First-principles data

[PBE] tungsten(IV) oxide (WO2) in P2_1/c, #14: mean distance from the W site to its 7 nearest neighbours = 2.086 Å